DFT results

r2SCAN run on pyrite-type GeN2 (Pa-3), boron substitutional on nitrogen, 1/16 substitution finished: ΔE_sub = 1.9 eV
PET-OMat-S (machine-learned potential) run on orthorhombic Al2Co5Ir (Amm2), palladium substitutional on iridium, 1/4 substitution finished: ΔE_sub = 0.0 eV